Computed values

DFT (PBEsol) gives the (001) facet of Ag$_2$SbF$_8$ (C2/m, no. 12) (8.8 Å film) a surface formation energy of 0.14 J m⁻².

AM05+U+SOC predicts that a Mn$_{Hf}$ center in cubic hafnium(IV) nitride (I-43d, no. 220) (8.33% Mn) (remark: doubtful: the moment doesn't fit the electron count, so bands are partly filled on this k-mesh) has a total spin magnetic moment of the cell of 4.017 μ_B, a maximum local spin moment of 3.884 μ_B and a largest magnitude of the atomic orbital moment μ$_L$ of 0.013 μ_B.